Simulation summary

crystal & symmetry & method & shear modulus of elasticity [GPa] & Young's modulus E [GPa] \\
\hline
Zn2MnTi3C & #227 & r2SCAN & 81 & 203 \\
CrScO2 & #13 & r2SCAN & 62 & 163 \\